platinum vanadium selenide Pt$_{3}$V$_{2}$Se$_{8}$ [Pbam] / r2SCAN / electron mass (along c) 0.61 m_e / electron mass (along a) 4.4 m_e / electron mass (along b) 4.8 m_e
sodium aluminum chromium selenide Na$_{3}$AlCr$_{2}$Se$_{6}$ [C2/m] / r2SCAN / electron mass (at 14° from a) 1.1 m_e / electron mass (along b) 1.1 m_e / electron mass (at 14° from the normal to the ab plane) 1.6 m_e
ZnVP2O7 [P-1] / r²SCAN+U / electron mass (at 8° from [01−1]) 0.47 m_e / electron mass (at 10° from a) 0.53 m_e / electron mass (at 16° from [011]) 0.59 m_e
Cs$_{5}$BrF$_{4}$ [C2/m] / r²SCAN+rVV10 / electron mass (at 7° from [101]) 0.40 m_e / electron mass (along b) 0.44 m_e / electron mass (at 8° from [10−1]) 0.45 m_e
yttrium vanadium cobalt antimonide YVCo$_{2}$Sb$_{2}$ [Pmn2$_{1}$] / r2SCAN / electron mass (along a) 1.6 m_e / electron mass (along c) 1.7 m_e / electron mass (along b) 10 m_e
ZnBe2Cl6 [C2/c] / r2SCAN / electron mass (at 6° from the normal to the bc plane) 0.53 m_e / electron mass (along b) 0.70 m_e / electron mass (at 6° from c) 1.7 m_e
Ba$_{6}$Ca$_{6}$Mg(CO$_{3}$)$_{13}$ [R3] / r2SCAN / electron mass (in the ab plane) 2.2 m_e / electron mass (along c) 5.9 m_e
zinc beryllium sulfide ZnBeS$_{2}$ [P3m1] / r2SCAN / electron mass (in the ab plane) 0.47 m_e / electron mass (along c) 0.69 m_e
lithium plutonium chloride LiPuCl$_{6}$ [P$\bar{3}$1m] / r²SCAN+rVV10 / electron mass (in the ab plane) 17 m_e / electron mass (along c) 20 m_e
indium fluoride InF$_{3}$ [R$\bar{3}$c] / r2SCAN / electron mass (in the ab plane) 0.53 m_e / electron mass (along c) 0.47 m_e
sodium osmium nitride Na$_{3}$OsN$_{3}$ [Cmcm] / r2SCAN / electron mass (along b) 1.7 m_e / electron mass (along c) 5.2 m_e / electron mass (along a) 8.9 m_e
C$_{13}$H$_{11}$Br$_{2}$NO [P$\bar{1}$] / r²SCAN+rVV10 / electron mass (along a) 1.9 m_e / electron mass (at 22° from [1−10]) 22 m_e
Zn3BeSe4 [I-42m] / r2SCAN / electron mass (in the ab plane) 0.17 m_e / electron mass (along c) 0.18 m_e
Rb2Ac2PaS6 [C2/m] / r²SCAN+rVV10 / electron mass (at 8° from a) 2.6 m_e / electron mass (along b) 2.7 m_e / electron mass (at 8° from the normal to the ab plane) 8.0 m_e
Ba2IBrF2 [P4mm] / r²SCAN+rVV10 / electron mass (in the ab plane) 0.39 m_e / electron mass (along c) 0.99 m_e
CaGa$_{2}$O(BO$_{3}$)$_{2}$ [R32] / r2SCAN / electron mass (in the ab plane) 0.58 m_e / electron mass (along c) 0.55 m_e